First-principles data

formula & case & functional & harmonic wavenumber (64-site cell, one k-point) [cm-1] \\
\hline
zinc-blende ZnS & H$_{\mathrm{i}}$ defect, charge -1, C2v symmetry, local vibrational mode: the 2nd highest of 3 & HSE06 at r2SCAN's lattice & 1068 \\